Computed values

A freestanding sheet of tetragonal Pd5SnTe2 (palladium tin telluride) (space group #139) (1-layer slab) was studied in r2SCAN+D3(BJ)-ATM+SOC (remark: doubtful), where its work function φ equals 4.47 eV.
Within GGA-PBEsol, the tetragonal V-Cr-Ru compound V3Cr2Ru (101) surface (space group #123) (5.5 Å thick layer) is found to have a surface energy of 3.53 J m⁻².
Within MACE-MPA-0 (machine-learned potential), monoclinic In3AlGa3P2As5 (space group #8) is found to have a formation enthalpy of -0.32 eV/atom.
Within HSE06, Pd substituting for Ru in La2RuNi3Si4 (space group P-4m2) (1 in 4) is found to have an average DOS within approximately ±0.4 eV of the Fermi level of 0.379 states/eV per atom.
Within PET-OMat-S (machine-learned potential), KGeVCl6 (space group P312) is found to have a formation enthalpy of -1.46 eV/atom.
tetragonal Ti-Nb-V-Co compound Ti6NbVCo8 (space group #139) was studied in GGA-PBEsol, where its formation enthalpy equals -0.32 eV/atom.
Sc substituting for Ta (next to 3 Au, 1 Ta and 12 V) in Ta3V8Au (space group P3m1) (16.7% Sc) was studied in r²SCAN, where its cell length a equals 5.037 angstrom, its lattice parameter c equals 8.149 angstrom, its mean dopant-site bond length (CN = 16) equals 2.992 angstrom and its ΔV_atom/V_atom equals 1.006 %.
monoclinic Ru-Al compound Ru5Al6 (space group #12) was studied in HSE06, where its average DOS within approximately ±0.4 eV of the Fermi level equals 0.388 states/eV per atom.
Within r²SCAN, orthorhombic Mg-Ag-Cu compound Mg2Ag5Cu (space group #55) is found to have a cell length a of 5.756 angstrom, a unit-cell edge length b of 11.36 angstrom and a lattice parameter c of 4.094 angstrom.
Lu on the La site in rhombohedral La-Pt compound La3Pt4 (space group #148) (1 out of 12) was studied in r2SCAN+SOC (remark: doubtful: it includes the strain energy of another functional's geometry), where its energy of substitution equals -0.01 eV.
Within r²SCAN, monoclinic PdSnSe4 (palladium tin selenide) (space group #12) is found to have a computed Eg^dir of 0.741 eV.
The (11-20) surface of Sc4Ag2CuAl (space group R-3m) (11.8 Å film) was studied in PET-OMat-S (machine-learned potential), where its surface energy equals 1.12 J m⁻².
Within r²SCAN, a neutral interstitial He atom in tetragonal Y-Ru-Ga compound YRuGa5 (space group #123) (periodic cell with 28 atoms) is found to have an average DOS within approximately ±0.4 eV of the Fermi level of 0.310 states/eV per atom.
The (001) face of monoclinic PbAl2TiO6 (lead aluminum titanium oxide) (space group #15) (11.1 Å thick layer) was studied in r²SCAN, where its electron affinity χ equals 3.42 eV.
Within r2SCAN+SOC, a neutral vanadium antisite on the Hf site (site 2 of 2) in rhombohedral Hf4VC5 (hafnium vanadium carbide) (space group #166) (periodic cell with 30 atoms) is found to have an average DOS within approximately ±0.4 eV of the Fermi level of 0.271 states/eV per atom.
the tetragonal Ag2ClBr (110) surface (space group #122) (4.2 Å thick layer) was studied in TASK, where its ionization potential equals 6.18 eV.
orthorhombic AgAu5Ge2 (silver gold germanide) (space group #38) was studied in GGA-PBEsol, where its atomic volume equals 17.2 Å³ per atom.
A neutral Si vacancy (site 5 of 6) in TiPt3Si6 (space group P3m1) (30-atom cell) was studied in r²SCAN, where its average DOS within approximately ±0.4 eV of the Fermi level equals 0.366 states/eV per atom.
the tetragonal Ta-Rh-Co-Zn compound TaRhCoZn (100) surface (space group #119) (6.0 Å thick layer) was studied in LDA, where its work function φ equals 4.44 eV.
Within GGA-PBEsol, a neutral Sn antisite on the Ni site in cubic Ni-Al-Sn compound NiAlSn (space group #216) (periodic cell with 24 atoms) is found to have an average DOS within approximately ±0.4 eV of the Fermi level of 0.280 states/eV per atom.
the orthorhombic RaBiO2I (100) surface (space group #63) (12.3 Å thick layer) was studied in HISS, where its electron affinity χ equals 3.44 eV.
cubic MnNi3Te4 (manganese nickel telluride) (space group #215) was studied in LDA (remark: not the ground state; doubtful: it includes the strain energy of another functional's geometry), where its formation enthalpy equals -0.02 eV/atom.
Within PET-OMAD-S (machine-learned potential), Sb substituting for Se (site 3 of 4) in TaSe2 (space group P-6m2) (1 in 24) (remark: doubtful: it includes the strain energy of another functional's geometry) is found to have an energy of substitution of 1.90 eV.
Within r2SCAN+SOC, Li on the Au site in hexagonal SrAuSi (strontium gold silicide) (space group #187) (1 out of 8) is found to have an average DOS within approximately ±0.4 eV of the Fermi level of 0.491 states/eV per atom.